Computed values

At the ωB97M-V/SMD//B3LYP-D4 with no outer waters level, [Ga(CN)(H₂O)₅]²⁺ in aqueous solution (octahedral, singlet, ligand bound by 1 C; ligand, in any protonation state: cyanide) shows a Wiberg bond order between gallium and the coordinating carbon of the ligand of 0.70, a lowest Wiberg index between gallium and an aqua ligand of 0.37 and a largest Ga–water Wiberg bond order of 0.39.